Calculated properties

| compound | space group | functional | result |
|---|---|---|---|
| C10H14CuN4O12 | P-1 | r²SCAN+rVV10 | shortest Cu–N distance 1.93 Å |
| C21H19N3O4 | No. 1 | r²SCAN+rVV10 | shortest H–N distance 1.01 Å; shortest C–H distance 1.08 Å; shortest C–O distance 1.23 Å; shortest C–N distance 1.33 Å; NN C–C separation 1.38 Å |
| C12H15ClN2O5 | P-1 | r²SCAN+rVV10 | shortest H–O distance 0.97 Å; shortest H–N distance 1.01 Å; shortest C–H distance 1.08 Å; shortest C–O distance 1.26 Å; shortest C–N distance 1.33 Å; NN C–C separation 1.36 Å |
| MoPO4 | Cmcm | r²SCAN+U | shortest P–O distance 1.51 Å; shortest Mo–O distance 2.09 Å |
| B4Co4NbY | No. 123 | DFT (r2SCAN) | NN B–B separation 1.88 Å; shortest Co–B distance 1.97 Å; shortest Nb–B distance 2.62 Å; shortest Y–B distance 2.84 Å |
| TiTa2NbC4 | P2/m | DFT (r2SCAN) | shortest Ta–C distance 2.21 Å; shortest Ti–C distance 2.21 Å; shortest Nb–C distance 2.23 Å |
| AgCaP | No. 216 | DFT (r2SCAN) | shortest Ag–P distance 2.79 Å; shortest Ca–P distance 2.79 Å |
| Sr2Cu4SbAs3 | P-4m2 | DFT (r2SCAN) | shortest Cu–As distance 2.41 Å; shortest Cu–Sb distance 2.61 Å; shortest Sr–Cu distance 3.25 Å |
| LiAcSbH | P3m1 | DFT (r2SCAN) | shortest Li–H distance 1.99 Å; shortest Ac–H distance 2.66 Å; shortest Li–Sb distance 2.66 Å |
| CuSc2Si3 | No. 69 | DFT (r2SCAN) | shortest Cu–Si distance 2.20 Å; shortest Sc–Si distance 2.91 Å |
| AgSe3SrY | No. 63 | r²SCAN+rVV10 | shortest Ag–Se distance 2.60 Å; shortest Y–Se distance 2.91 Å; shortest Sr–Se distance 3.08 Å |
| Al3Au6La | No. 1 | DFT (r2SCAN) | shortest Au–Al distance 2.51 Å; shortest La–Au distance 3.06 Å |